Simulation summary

Cr7Ge (Pm-3, no. 200), +2% isotropic strain within the (111) plane
functional: HISS
calculated energy band gap: 0.00 eV